{"compound": "orthorhombic Pt2AgZn", "space_group": "Pmmm, orthorhombic", "system": "neutral Pt-on-Zn antisite defect (Pt_{Zn}), under +1% of biaxial strain in the (100) plane ({100} on the underlying tetragonal axes), 32-atom cell", "method": "GGA-PBEsol", "density of states within about 0.4 eV of the Fermi energy [states/eV per atom]": 0.450}
{"compound": "tetragonal TiNiSi2", "space_group": "P4/mmm, tetragonal", "method": "GGA-PBE", "density of states within about 0.4 eV of the Fermi energy [states/eV per atom]": 0.537}
{"compound": "cubic Laves phase ZrZn2", "system": "Y on the Zr site (Y_{Zr}), 1 in 8", "method": "r²SCAN", "density of states within about 0.4 eV of the Fermi energy [states/eV per atom]": 0.903}
{"compound": "tetragonal Ti2Cu", "space_group": "I4/mmm, tetragonal", "method": "r²SCAN", "density of states within about 0.4 eV of the Fermi energy [states/eV per atom]": 0.651}
{"compound": "MoReS2Te2", "space_group": "Imm2", "system": "Bi substituting for Te (next to 1 Mo and 2 Re), 1 in 8", "method": "LDA", "density of states within about 0.4 eV of the Fermi energy [states/eV per atom]": 0.395}
{"compound": "yuanjiangite (AuSn)", "system": "(11-20) surface plane, 6.5 Å film", "method": "GGA-PBE", "density of states within about 0.4 eV of the Fermi energy [states/eV per atom]": 0.604}
{"compound": "monoclinic NiPtAs4", "space_group": "P2_1/c, monoclinic", "system": "Ge on the As site (Ge_{As}) (next to 1 As, 2 Ni and 1 Pt), 1 in 16", "method": "GGA-PBEsol", "density of states within about 0.4 eV of the Fermi energy [states/eV per atom]": 0.249}
{"compound": "tetragonal Nb2W2Mo", "space_group": "I4/mmm, tetragonal", "method": "LDA", "density of states within about 0.4 eV of the Fermi energy [states/eV per atom]": 0.515}
{"compound": "Cr3Si-type Nb3Sb", "method": "WC", "density of states within about 0.4 eV of the Fermi energy [states/eV per atom]": 0.601}
{"compound": "HfTi2C3", "space_group": "P-3m1", "system": "Sc substituting for Hf, 1 in 4", "method": "TPSS", "density of states within about 0.4 eV of the Fermi energy [states/eV per atom]": 0.172}
{"compound": "ReMoW2S8", "system": "2D form", "method": "r²SCAN", "density of states within about 0.4 eV of the Fermi energy [states/eV per atom]": 0.264}
{"compound": "NaPd3O4", "space_group": "Pm-3n", "method": "RPBE", "remark": "doubtful", "density of states within about 0.4 eV of the Fermi energy [states/eV per atom]": 0.504}
{"compound": "cubic Be4ReGa", "space_group": "F-43m, cubic", "method": "WC", "density of states within about 0.4 eV of the Fermi energy [states/eV per atom]": 0.472}
{"compound": "hexagonal NbWS2Se2", "space_group": "P-6m2, hexagonal", "system": "Cl on the Se site (Cl_{Se}), 25% Cl", "method": "GFN1-xTB (tight binding)", "density of states within about 0.4 eV of the Fermi energy [states/eV per atom]": 0.395}
{"compound": "hexagonal NbMo3N4", "space_group": "P-6m2, hexagonal", "method": "r²SCAN", "density of states within about 0.4 eV of the Fermi energy [states/eV per atom]": 0.336}
{"compound": "orthorhombic ordered TiSi0.5Ge0.5", "space_group": "Pmmm, orthorhombic", "system": "neutral Si vacancy (V_{Si}), 32-atom cell", "method": "GGA-PBE", "density of states within about 0.4 eV of the Fermi energy [states/eV per atom]": 0.690}